Calculated properties

Crystal, Symmetry, Method, Mean net atomic charge of Cs from Bader analysis [e], Mean net atomic charge of Ac from Bader analysis [e], Mean net atomic charge of Sb from Bader analysis [e], Mean net atomic charge of Te from Bader analysis [e]
Cs3AcSb2Te6, "C2/m, No. 12", r²SCAN+rVV10, 0.75, 1.90, 0.74, -0.94